{"formula": "GaF3(01-12) carrying one additional GaF3 formula unit", "case": "reaction GaI2* + F* + HI(g) → GaI3* + HF(g) at the added Ga atom (originally bonded to 6 F), surface unit cell of 2.01 nm²", "xc": "ωB97M-V//r²SCAN+rVV10", "remark": "not checked against measurements; a state may be metastable", "reaction energy of the ligand's uptake [eV]": 0.04}
{"formula": "CH3CH2OH* + O* → CH3CH2O* + OH* on Ru(0001) predosed to 9.8 O per nm²", "case": "1.02 nm² surface supercell", "xc": "harmonic transition-state theory on rev-vdW-DF2", "remark": "this method missed its lab check on clean surfaces' barriers", "log10 of the reverse reaction rate per site in s⁻¹ at unit coverages and 300 °C": 12.1}